Computed values

PET-MAD-S 1.6 (machine-learned potential) run on strontium silver fluoride SrAg2F8 (I422) (remark: without LO-TO splitting) finished: maximum zone-center phonon frequency (no LO-TO splitting) = 576 cm^-1
PET-OMat-S (machine-learned potential) run on UNi5 (F-43m), +1.5% biaxial strain in the (111) plane (remark: without LO-TO splitting) finished: maximum zone-center phonon frequency (no LO-TO splitting) = 384 cm^-1
PBEsol run on strontium lanthanum indium oxide SrLaInO4 (I4mm) (remark: without LO-TO splitting) finished: maximum zone-center phonon frequency (no LO-TO splitting) = 700 cm^-1
PBEsol run on rubidium niobium sulfide Rb3Nb2S11 (C2/c) (remark: without LO-TO splitting) finished: maximum zone-center phonon frequency (no LO-TO splitting) = 519 cm^-1